Computed values

WC run on rhombohedral ordered Na0.5Li0.5SnCl3 (space group #146) finished: computed band gap = 3.10 eV
OFR2 run on tetragonal Al3FeSc4 (space group #123), (001) in-plane biaxial strain of +2.4% finished: computed band gap = 0.00 eV